First-principles data

optB86b-vdW gives a bilayer of H-MoSTe (S-Mo-Te from the bottom) on H-MoSTe (Te-Mo-S from the bottom) in AbA AcA stacking (stacking sequence read from the bottom up, capital letters denote anions) (remark: not checked against measurements; sensitive to the choice of valence shells) an energy relative to AbA BaB stacking of 71.95 meV per unit cell and an interlayer spacing between the facing atomic planes of 3.560 Å.